Simulation summary

Crystal & Symmetry & System & Method & Mean electron mass [electron masses] \\
\hline
ZnK2Cl2Br2 & I4/mmm & lattice fixed to that of K2CdCl2Br2 & DFT (r2SCAN) & 0.50 \\